Computed values

| Crystal | Symmetry | System | Theory | Remark | Result |
|---|---|---|---|---|---|
| the reaction Al(C2H5)(hfac)* → Al(C2H5)* + hfac* on Al-terminated θ-CuAl2(001) | - | hfac: hexafluoroacetylacetonate | optB88-vdW//rev-vdW-DF2 | this method puts whole depositions too far uphill; the surface itself rearranges | reaction energy (each species adsorbed separately) 0.39 eV |
| the aqueous cleavage of the Zn-O bond of Zn(OH)(H2O)2-OGa(OH)2(H2O) (a cluster model of an oxide of In, Ga, Zn or Sn, such as IGZO or ITO) by H3PO4 | - | 3 further explicit waters, etchant at 1 mol/L, a path on which the metal first binds the new group | ωB97M-V/SMD//B3LYP-D4 | this method missed its lab check; the change with temperature is unreliable; the metal has fewer neighbors than in many solids, so may react far more easily than its film; the metal may hold too few waters; ωB97M-V's barriers on metals are below measured ones; forms with a further bridge, which can be much lower, were left out | Gibbs energy barrier at 80 °C (largest rise from the reactants or any minimum reached first) 20.4 kJ/mol; log10 of the Eyring rate per bond in s⁻¹ (80 °C, 1 mol/L of etchant) 9.8; Gibbs energy barrier at 160 °C (largest rise from the reactants or any minimum reached first) 21.5 kJ/mol; log10 of the Eyring rate per bond in s⁻¹ (160 °C, 1 mol/L of etchant) 10.4 |
| rock salt Al0.83Sc0.17N with In on 16.7% of the cation sites | - | stress-free, one quasi-random Al32Sc8In8N48 cell | DFT (LDA) | the same calculation in r2SCAN+rVV10 missed its lab check | energy relative to the wurtzite phase 228.1 meV per formula unit |
| SiO2 on 4H-SiC(11-20) | - | interstitial C (charge +2; 7.3 Å into the 4H-SiC from the interface; nearest its centre are C at 0.0 Å, C at 1.3 Å and Si at 1.9 Å) in a stack | PBEsol on HSE06 geometries | atoms' shifts narrowly missed their lab check; one small model of the interface | initial-state Si 2p binding-energy shift caused by the defect (one atom 2.9 Å from the defect's centre) 1.04 eV; initial-state C 1s binding-energy shift caused by the defect (mean over 3 atoms 3.1 Å from the defect's centre) 0.99 eV; initial-state Si 2p binding-energy shift caused by the defect (one atom 3.1 Å from the defect's centre) 0.74 eV; initial-state C 1s binding-energy shift caused by the defect (one atom 3.2 Å from the defect's centre) 1.01 eV; initial-state Si 2p binding-energy shift caused by the defect (one atom 3.5 Å from the defect's centre) 0.74 eV |
| ZrO2 | P42/nmc | interstitial Fe | r²SCAN with HSE06 band edges | a lower state may be missing; less sure for a partly filled d or f shell; the host's gap may be too narrow | transition level above valence band (+4/+3) 1.94 eV; transition level below conduction band (+4/+3) 3.77 eV; transition level above valence band (+3/+2) 2.64 eV; transition level below conduction band (+3/+2) 3.07 eV; transition level above valence band (+2/+1) 3.12 eV; transition level below conduction band (+2/+1) 2.59 eV |
| interstitial H in amorphous In-Ga oxide (In:Ga = 3:1) | - | 180-atom sample no. 7 | DFT-r2SCAN | a learned potential made the glass; not checked against measurements; the RPA puts such levels lower in energy | transition level below conduction band (+1/-1, between each charge's most stable site, counting only the hydride at -1) -1.28 eV |
| dissociation of Al(N(CH<sub>3</sub>)<sub>2</sub>)2(Me-amd)* into Al(N(CH<sub>3</sub>)<sub>2</sub>)(Me-amd)* and N(CH<sub>3</sub>)<sub>2</sub>* on Al/Ni-terminated NiAl(110) | - | Me-amd: N,N'-dimethylacetamidinate | harmonic transition-state theory on optB88-vdW//rev-vdW-DF2 | the same calculation in rev-vdW-DF2 missed its lab check on barriers | log10 of the forward rate constant in s⁻¹ (200 °C) 11.7; log10 of the forward rate constant in s⁻¹ (300 °C) 12.3; log10 of the forward rate constant in s⁻¹ (400 °C) 12.7; log10 of the backward rate constant in s⁻¹ (300 °C, per site at unit coverages) 8.5; log10 of the reaction probability per collision from the gas (300 °C) 0.0 |
| Si–C cleavage reaction of Si(OH)<sub>3</sub>-CH<sub>2</sub>SiH<sub>3</sub> (a cluster modeling SiC or SiCO) with HF in water | - | 4 extra explicit H2O, [etchant] = 1 M, dissociative mechanism | r²SCAN-D4/SMD//B3LYP-D4 | this method missed its lab check | Gibbs energy of the reactant complex relative to the separated reactants (25 °C) 9.4 kJ/mol; Gibbs energy of the first transition state relative to the separated reactants (Si-C breaks and 2 H transfers, 25 °C) 140.8 kJ/mol; Gibbs energy of the intermediate relative to the separated reactants (with the bond broken and nothing in its place, 25 °C) 101.3 kJ/mol; Gibbs energy of the second transition state relative to the separated reactants (Si-F forms and 2 H transfers, 25 °C) 124.7 kJ/mol; Gibbs energy of the product complex relative to the separated reactants (25 °C) -85.3 kJ/mol |
| first Si-O hydrolysis transition state (SiO<sub>2</sub> cluster model Si(OH)<sub>3</sub>-OSiH<sub>3</sub>, aqueous) | - | 6 further explicit waters, in pure water, associative path; at this point: Si-O forms and H transfer | B3LYP-D4/C-PCM | - | Si-O distance (bond to the leaving group) 1.755 Å; magnitude of the imaginary frequency 496 cm-1; Si-O distance (forming bond) 1.850 Å; angle between the forming bond and the bond to the leaving group 178 degrees |
| the gas-phase reaction Sc(SiMe3)3 → Sc(SiMe3)2 + SiMe3 | - | - | a collision-limit estimate on CCSD(T)//PBE0-D3(BJ) | not checked against measurements; a large T1 diagnostic | log10 of an upper bound on the high-pressure rate constant in s⁻¹ (200 °C) -4.4; log10 of an upper bound on the high-pressure rate constant in s⁻¹ (300 °C) -0.1; log10 of an upper bound on the high-pressure rate constant in s⁻¹ (400 °C) 2.9 |
| splitting of SiH<sub>3</sub>SiH<sub>2</sub>SiH<sub>2</sub>* into SiH<sub>3</sub>SiH<sub>2</sub>* + SiH<sub>2</sub>* on the mixed nickel/silicon-terminated NiSi(111) surface | - | - | harmonic transition-state theory on r²SCAN+rVV10//rev-vdW-DF2 | the same calculation in rev-vdW-DF2 missed its lab check on barriers; the surface itself rearranges | log10 of the forward rate constant in s⁻¹ (200 °C) 8.8; log10 of the forward rate constant in s⁻¹ (300 °C) 9.4; log10 of the forward rate constant in s⁻¹ (400 °C) 9.8; log10 of the backward rate constant in s⁻¹ (300 °C, per site at unit coverages) 3.0 |
| h-BN | P63/mmc | vacancy of N, at the measured lattice, charge -1, atom: B with 2 N at 1.57 Å and 2 B at 2.03 to 2.06 Å, 1.1 Å from the defect | PBEsol ΔSCF on r²SCAN geometries | such values missed their lab check, which had only other elements | core-level B 1s binding-energy shift (relative to the perfect crystal) -1.64 eV |
| glassy InGaZnO<sub>4</sub> | - | Ga atom (bonded to 4 O at 1.81 to 1.87 Å) (the lower in coupling of 2 such), defect-free quenched configuration #4 | r²SCAN with semicore states | such values missed their lab check; a learned potential made the glass | quadrupole coupling C_Q of ⁷¹Ga -13.0 MHz |
| interstitial H near the interface of amorphous SiO<sub>2</sub> on amorphous InGaZnO<sub>4</sub> (model 2) | - | site in a-SiO<sub>2</sub> at 4.0 Å from interface no. 2, bound to 1 O in the +1 state and to 1 Si in the -1 state | TASK | one site in one model; shallow levels aren't counted; its depth differs with its charge | stable charge across the gap of amorphous InGaZnO4 1 e |
| amorphous In-Ga-Zn oxide (In:Ga:Zn = 2:2:1) | - | O atom (bonded to 1 In and 2 Ga at 1.85 to 2.28 Å), defect-free, quenched sample 7 | DFT-r2SCAN | such values missed their lab check; a learned potential made the glass | quadrupole coupling C_Q of ¹⁷O 5.96 MHz; field-gradient asymmetry η 0.30 |
| Co in hcp Ru at the symmetric tilt grain boundary with boundary plane (11-24) and rotation axis [1-100] | - | most stable interstitial site, solute coverage of 1 atom per 0.65 nm² | DFT-r2SCAN | this method missed its lab check | segregation energy from a substitutional site in bulk Ru (negative if bound) -0.11 eV |
| CHC overlayer on Mo(321) | - | surface cell area 1.11 nm² | optB88-vdW//rev-vdW-DF2 | the surface itself rearranges; a forced packing, past saturation | mean formation energy per adsorbate (12.6 per nm², against CH4(g) and H2(g)) 2.82 eV |
| amorphous In-Ga-Zn oxide (In:Ga:Zn = 2:1:1) | - | In atom (bonded to 6 O; 3.93 Å from the defect) at an O vacancy (charge 0; the missing O was bonded to 2 In and 2 Zn; nearest metals Zn at 1.6 Å, In at 1.9 Å, In at 2.2 Å, Zn at 2.4 Å and In at 3.5 Å) | DFT-r2SCAN | not checked against measurements; a learned potential made the glass; with the core hole its sign may differ | initial-state In 1s binding-energy shift (relative to its element's mean in the defect-free film) -0.43 eV; initial-state In 1s binding-energy shift (relative to the same atom without the defect) -0.01 eV |
| Si (001) (2x1, otherwise H-covered, dimer partner of first atom: 1 Ga) | - | reaction Cl* + H* → HCl(g) (recombinative desorption) at neighbouring atoms of two dimers in one row (Si-Cl and Si-H), H-free Ga, 2.36 nm² cell | HSE06-D3(BJ)//r²SCAN+rVV10 | not checked against measurements | reaction energy (to the separated products) 3.09 eV; reaction energy (to the adsorbed products, before desorption) 2.79 eV; desorption energy of the gaseous product 0.30 eV |
| substitutional W impurity at a lattice site 2.2 Å beneath the (110) surface of Nb | - | - | r²SCAN+rVV10 on rescaled rev-vdW-DF2 geometries | the same calculation in rev-vdW-DF2 missed its lab check on pure metals | substitution energy (W taken from solid W, Nb returned to solid Nb) -0.07 eV; segregation energy (from the like site 4.6 Å deep, negative if this site is favored) 0.04 eV |
| monoclinic P21/c ZrO<sub>2</sub> co-doped with Y (6.25%) and Nb (6.25%) on the cation sublattice | - | lattice-matched to the polar phase's (001) plane under -2% biaxial strain, own minimum-energy orientation, cation disorder from a single Zr<sub>28</sub>Y<sub>2</sub>Nb<sub>2</sub>O<sub>64</sub> SQS | r²SCAN+rVV10 | - | monoclinic angle 97.8 degrees; volume per cation site 34.12 Å³; mean in-plane stress (positive if tensile) -9.3 GPa |
| Cl-covered Si(001)-2×1 | - | band of the Ge-Cl stretch of Cl bonded to Ge (one mode per cell) at the reacting site before the step SiCl2(g) + Cl* → SiCl3* (at a surface Ge atom next to Si), 2.4 nm² cell | DFT-PBEsol | not checked against measurements; rough, from few k-points | infrared intensity (per cell, summed over both in-plane directions) 16 km/mol |
| amorphous Si<sub>2</sub>N<sub>2</sub>O functionalized with NH<sub>2</sub> at 1.7/nm², OH at 3.4/nm² and NH at 3.4/nm² | - | reaction O-H* + Ru(tmm)(CO)3 → O-Ru(CO)3(tmm·H)* (Ru(tmm)(CO)3 = tricarbonyl(trimethylenemethane)ruthenium) at a full inhibitor layer of (dimethylamino)trimethylsilane (bound by SiMe3(NMe2) + H* → SiC3H9* + C2H7N; 2.5 per nm²), 1.18 nm² surface unit cell, gas-phase pressure of 10 Pa | transition-state theory on rev-vdW-DF2//r²SCAN+rVV10 | not checked against measurements; from a constrained structure, not a true saddle; its edge-sharing tetrahedra may be unusually reactive; one patch of a glass that a learned potential made; the final products' energy is unknown; the slab has a lower form; with estimated vibrations | log10 of the net rate per site in s⁻¹, ignoring competing reactions (150 °C) -44.0; log10 of the net rate per site in s⁻¹, ignoring competing reactions (250 °C) -35.7; log10 of the net rate per site in s⁻¹, ignoring competing reactions (350 °C) -30.1 |
| dissociation of an isolated TaCl<sub>3</sub>(NH<sub>2</sub>) molecule into TaCl<sub>2</sub>(NH<sub>2</sub>) and Cl⁻ upon capture of a free electron | - | - | CCSD(T)//ωB97X-D3(BJ) | not checked against measurements; a ground state's spin is unsure | thermochemical threshold energy at 0 K 0.88 eV |
| amorphous HfO2 with 6.7 OH per nm² | - | reaction O-H* + Hf(NMe2)4 → O-Hf(NMe2)3* + HNMe2 (Hf(NMe2)4 = tetrakis(dimethylamido)hafnium) at a full inhibitor layer of (dimethylamino)trimethylsilane (bound by SiMe3(NMe2) + H* → SiC3H9* + C2H7N; 2.5 per nm²), 1.19 nm² cell, gas at 10 Pa | transition-state theory on rev-vdW-DF2//r²SCAN+rVV10 | not checked against measurements; a surface atom is drawn up, over an unknown barrier; one patch of a glass that a learned potential made; the top may be a constrained point on the way into the layer; with estimated vibrations | log10 of the net rate per site in s⁻¹, ignoring competing reactions (150 °C) -16.4; log10 of the net rate per site in s⁻¹, ignoring competing reactions (250 °C) -14.3; log10 of the net rate per site in s⁻¹, ignoring competing reactions (350 °C) -12.9 |
| beta-silicon nitride | - | antisite N on the Si sublattice, C1 geometry, q = -2 | HSE06 at r²SCAN's lattice | the defect has a further local mode, which wasn't calculated | mean distance from N to 2 N neighbours (for the defect's N) 1.422 Å |
| F atom adsorbed on the surface of a freestanding 1T-PtSe<sub>2</sub> monolayer | - | - | rev-vdW-DF2 | not checked against measurements | binding energy of the free neutral atom to the sheet (positive if bound) 2.45 eV |
| the gas-phase dissociation Mo(C2H4)(CO)4 → Mo(CO)4 + C2H4 | - | - | ωB97M-V//ωB97X-D3(BJ) | not checked against measurements | bond dissociation energy at 0 K 1.29 eV |
| gaseous SnMe3F | - | name: fluorotrimethyltin | CCSD(T)//ωB97X-D3(BJ) | not checked against measurements; the ion is at best metastable | anion vertical detachment energy 1.50 eV |
| W (tungsten) | Im-3m | interstitial B (B<sub>i</sub>) diffusion | RPBE on rescaled r²SCAN geometries | the same calculation in r2SCAN missed its lab check on diffusivities | migration barrier for diffusion in three dimensions (without zero-point energy) 1.59 eV; migration barrier for diffusion in three dimensions (with zero-point energy from r2SCAN) 1.55 eV |
| rutile TiO<sub>2</sub> supercell (8 formula units) containing 1 oxygen vacancy and 2 Lu substituting for Ti | - | lowest-energy config. found, stress = 0, s.g. Imm2, ideal-rutile axes a ≤ b | PBEsol on r²SCAN+rVV10 geometries | not checked against measurements | mean Born effective charge of Ti along a 5.24 e; mean Born effective charge of Ti along b 5.24 e; mean Born effective charge of Ti along c 5.97 e; mean Born effective charge of Lu along a 4.03 e; mean Born effective charge of Lu along b 4.03 e; mean Born effective charge of Lu along c 4.69 e |
| the gas-phase dissociation TiCl4(NH3)⁺ → TiCl3(NH3)⁺ + Cl | - | - | ωB97M-V//ωB97X-D3(BJ) | not checked against measurements | dissociation energy at 0 K 0.73 eV |